Computed values

Within transition-state theory on rev-vdW-DF2//r2SCAN+rVV10, Mo(CO)6 adsorbed on a full inhibitor layer of octylphosphonic acid (bound by OctPO3H2 → OctPO3H2*; 4.5 per nm²) on amorphous Al2O3 with 7.2 OH per 100 Å² of surface (1.11 nm² cell) (remark: not checked against measurements; one patch of a glass that a learned potential made; the reference layer relaxed to a lower form; the slab has a lower form; with estimated vibrations) is found to have a log10 of the rate constant of molecular desorption in s⁻¹ (150 °C) of 12.6.

The reaction C2H5S* → C2H4 + SH* at a full inhibitor layer of diethyl disulfide (bound by Et2S2 → 2 C2H5S*; 2.7 per nm²) on bare W(110) surface (1.48 nm² cell) was studied in transition-state theory on r2SCAN+rVV10 (remark: this method missed its lab check on layers' densities and losses; with estimated vibrations), where its log10 of the prefactor of the forward reaction in s⁻¹ (250 °C) equals 13.1 and its log10 of the rate constant of the forward reaction in s⁻¹ (250 °C) equals 0.4.

Within r2SCAN+rVV10, MoO2Cl2 adsorbed on a full inhibitor layer of (dimethylamino)trimethylsilane (bound by SiMe3(NMe2) + H* → SiC3H9* + C2H7N; 3.1 per nm²) on OH-covered m-HfO2(-111) (terminal hydroxyls: 2.3 nm⁻², bridging hydroxyls: 2.3 nm⁻²) (1.31 nm² cell) is found to have a shortest distance from the molecule's Mo to an inhibitor's H of 3.11 Å, a height of the precursor's Mo above the undisturbed layer's top heavy atom of 1.5 Å and a net Bader charge of the adsorbed molecule of -0.01 e.

Bis(hexafluoroacetylacetonato)copper adsorbed on a full inhibitor layer of aniline (bound by aniline → C6H6N* + ½ H2; 5.4 per nm²), less one molecule per cell, on bare Cu(111) (1.48 nm² cell) was studied in transition-state theory on optB88-vdW//r2SCAN+rVV10 (remark: not checked against measurements; crowded by its periodic images; with estimated vibrations), where its Arrhenius activation energy of molecular desorption (250 °C) equals 1.26 eV, its log10 of the rate constant of molecular desorption in s⁻¹ (150 °C) equals 3.8, its log10 of the rate constant of molecular desorption in s⁻¹ (250 °C) equals 6.7 and its log10 of the rate constant of molecular desorption in s⁻¹ (350 °C) equals 8.6.

Within transition-state theory on r2SCAN+rVV10, trimethylgallium adsorbed on a full inhibitor layer of butanethiol (bound by BuSH → C4H9S* + ½ H2; 5.6 per nm²), less one molecule per cell, on bare TiN(100) slab (1.78 nm² cell) (remark: not checked against measurements; the reference layer relaxed to a lower form; with estimated vibrations) is found to have a log10 of the rate constant of molecular desorption in s⁻¹ (150 °C) of 12.4.

The reaction [C6H5N]H* + Hf(NMe2)4 → [C6H5N]Hf(NMe2)3* + HNMe2 (Hf(NMe2)4 = tetrakis(dimethylamido)hafnium) at a full inhibitor layer of aniline (bound by aniline → C6H6N* + H*; 1.4 per nm²) on amorphous SiO2 dried to 1.4 free OH per nm², with strained Si atoms exposed (1.45 nm² cell, gas at 10 Pa) was studied in transition-state theory on optB88-vdW//r2SCAN+rVV10 (remark: not checked against measurements; a higher saddle may lie on the way; an unconfirmed saddle; one patch of a glass that a learned potential made; the slab has a lower form; with estimated vibrations), where its log10 of the net rate per site in s⁻¹, ignoring competing reactions (150 °C) equals -4.9, its log10 of the net rate per site in s⁻¹, ignoring competing reactions (250 °C) equals -1.5 and its log10 of the net rate per site in s⁻¹, ignoring competing reactions (350 °C) equals -1.4.

(1,3-cyclohexadiene)(methylcyclopentadienyl)iridium adsorbed on bare Ru(0001) surface (1.01 nm² cell) was studied in r2SCAN+rVV10 (remark: crowded by its periodic images; the adsorbed molecule has a nearly broken bond), where its change in the cell's dipole moment on adsorption (positive if its positive end points outward) equals 0.95 e Å, its change in work function on adsorption equals -1.74 eV, its zero-point correction to the adsorption energy equals -0.21 eV and its harmonic entropy of adsorption (250 °C, 1 bar) equals -224 J/(mol K).

The reaction MoCl5 → MoCl4* + Cl* at a full inhibitor layer of butylphosphonic acid (bound by BuPO3H2 + OH* → PC4H10O3* + H2O; 3.4 per nm²) on amorphous MoO3 surface bearing 4.1 OH groups per square nanometer, a model of the native oxide on Mo metal (1.46 nm² cell, gas at 10 Pa) was studied in transition-state theory on HSE06-D3(BJ)//r2SCAN+rVV10 (remark: not checked against measurements; a lower path may exist; a structure isn't fully relaxed; from a constrained structure, not a true saddle; its electronic state is in doubt; may be too low, as electrons probably enter the slab's coarsely sampled conduction band; one patch of a glass that a learned potential made; with estimated vibrations), where its log10 of the rate constant of the reaction from the adsorbed state in s⁻¹ (400 °C) equals 9.0.

Within transition-state theory on ωB97M-V//r2SCAN+rVV10, tetrakis(ethylmethylamido)hafnium adsorbed on Si(100)-2×1 fully covered by H–Si–Si–NH2 dimers with the same orientation along the row (1.18 nm² cell) (remark: not checked against measurements; crowded by its periodic images) is found to have a Arrhenius activation energy of molecular desorption (250 °C) of 1.02 eV, a log10 of the rate constant of molecular desorption in s⁻¹ (150 °C) of 9.0, a log10 of the rate constant of molecular desorption in s⁻¹ (250 °C) of 11.4 and a log10 of the rate constant of molecular desorption in s⁻¹ (350 °C) of 12.9.

The reaction Hacac → C5H8O2* (in which its C bonds to the surface's N; Hacac = acetylacetone (enol)) on bare TaN(100), cubic phase, distorted (1.54 nm² cell, gas at 10 Pa) was studied in transition-state theory on optB88-vdW//r2SCAN+rVV10 (remark: r2SCAN+rVV10 missed its lab check on sticking probabilities; a structure isn't fully relaxed; its electronic state is in doubt; the ideal slab's distortion is peculiar to this cell; with estimated vibrations), where its log10 of the rate constant of the reaction from the adsorbed state in s⁻¹ (250 °C) equals -3.1.

Within transition-state theory on rev-vdW-DF2//r2SCAN+rVV10, MoCl5 adsorbed on a full inhibitor layer of butyltrihydroxysilane (bound by Si(nBu)(OH)3 → SiC4H11O3* + ½ H2; 5.2 per nm²) on bare Mo(110) (1.54 nm² cell) (remark: not checked against measurements; each molecule is taken to wait as the bound ion; the adsorbed precursor is ionized, so this holds only at about one per cell; the reference layer relaxed to a lower form; with estimated vibrations) is found to have a Arrhenius activation energy of molecular desorption (400 °C) of 1.24 eV, a log10 of the rate constant of molecular desorption in s⁻¹ (250 °C) of 4.8, a log10 of the rate constant of molecular desorption in s⁻¹ (400 °C) of 7.5 and a log10 of the rate constant of molecular desorption in s⁻¹ (550 °C) of 9.2.